ordered Cd0.5Hg0.5S0.5Se0.5 (P3m1), (11-20) facet, 6.4 Å film | DFT (r2SCAN) | electron affinity: 4.18 eV
ordered Ga0.4Al0.6P0.4As0.6 (Cm), (010) facet, 5.9 Å film | SCAN | electron affinity: 5.08 eV
CdAs (Pbca), (001) surface, 12.2 Å film | PBE+D3(BJ) | electron affinity: 4.11 eV
GeSc2SeTe3 (Imm2), (010) facet, 8.6 Å film | HSEsol | electron affinity: 3.92 eV
antimonyl bromide, two-dimensional structure | DFT-PBEsol | electron affinity: 4.95 eV
ordered GaAs0.8Sb0.2 (Imm2), (100) facet, 8.2 Å film | DFT-PBEsol | electron affinity: 4.00 eV
2H-tin(IV) sulfide, two-dimensional structure, 1 layer | optB88-vdW | electron affinity: 5.36 eV; vs observed: SnS2 (P-3m1): electron affinity 4.16 eV (single crystal, 300 K, slight surface contamination, possible band bending, XPS and IPES)
ordered Sb2S0.5Se1.5Te (Cm), two-dimensional structure, 2 layers | HSE06@PBE (remark: doubtful) | electron affinity: 5.25 eV
KTiSe2 (R3m), (11-20) facet, 3.7 Å film | DFT-PBEsol | electron affinity: 3.26 eV
ordered ZnS0.5Te0.5 (P3m1), (11-20) facet, 4.0 Å film | vdW-DF2 | electron affinity: 3.26 eV
CsCd4P3 (R-3m), (11-20) facet, 8.7 Å film | DFT-PBEsol | electron affinity: 3.63 eV
ordered Sn0.5Ge0.5Se2, two-dimensional structure | r2SCAN+D3(BJ) | electron affinity: 5.61 eV
ScGaN2 (P3m1), (11-20) surface, 5.0 Å film | HSE03 | electron affinity: 2.57 eV
rock-salt PbTe (Fm-3m), (001) surface, 12.9 Å film | DFT-PBEsol | electron affinity: 3.61 eV; vs observed: PbTe (cubic, Fm-3m): electron affinity 4.6 eV (298 K)
quartz-type germanium oxide, (0001) facet, 5.6 Å film | PBEsol+D3 | electron affinity: 6.24 eV
germanium(II) sulfide, two-dimensional structure | DFT-PBE | electron affinity: 3.34 eV
elemental silicon, (111) facet, 12.6 Å film, hydrogen-capped | DFT-PBE | electron affinity: 3.76 eV
InGaAlN3 (P3m1), (11-20) facet, 9.9 Å film | PBE+D3 | electron affinity: 4.36 eV
LiGaCl4 (C2/m), sheet, 3 layers | DFT (LDA) | electron affinity: 4.93 eV
ordered Cd0.5Mg0.5Te (P3m1), (11-20) facet, 7.0 Å film | DFT (r2SCAN) | electron affinity: 3.34 eV
ordered In0.5GaAl0.5S3 (Cm), two-dimensional structure, 1 layer | vdW-DF2 (remark: doubtful) | electron affinity: 5.29 eV
GST-124 (R3m), two-dimensional structure, 1 layer | DFT-PBE (remark: doubtful) | electron affinity: 4.19 eV
ordered AlP0.5Sb0.5 (R3m), (11-20) facet, 8.2 Å film | hybrid DFT (HSE06) | electron affinity: 4.05 eV
In2SeS (Pmn21), (100) surface, 4.1 Å film | SCAN | electron affinity: 4.50 eV